With HSE, we obtain for Sn7Ge3PbSi (#156) (at p = 1.5 GPa) a DOS within ~0.4 eV of E_F of 0.042 states/eV per atom.
Calculations on intermetallic KNaZn2Bi2 (#99) with AM05 yield an E_f of -0.18 eV per atom.
Calculations on SiC (#65) ((001)-plane biaxial strain: -0.8%) with PBEsol+D3(BJ) yield a strain-induced change in total energy of 1.690 meV per atom and a direction-averaged in-plane stress σ_ip (positive for tension) of -2.340 GPa.
Calculations on pyrite-type PtBi2 (Pa-3) with HSE yield a calculated electronic band gap of 0.00 eV. When PtBi2 (Pa-3) is measured, the band gap is 0 eV (β, a metal, no gap).
Calculations on Pb4GeSn3 (#38) with r²SCAN yield a volume per atom of 36.9 A^3/atom.
Calculations on intermetallic Zn3Al2 (#139) with PET-OMAD-S (machine-learned potential) yield a bulk elastic modulus of 83 GPa.
With r²SCAN, we obtain for strontium copper ruthenium germanide (SrCuRuGe2) (#119) a volume per atom of 19.0 A^3/atom.
With r²SCAN, we obtain for intermetallic AgAu2Cu5 (#65) an Ag–neighbour distance averaged over the 12 closest atoms of 2.715 angstrom.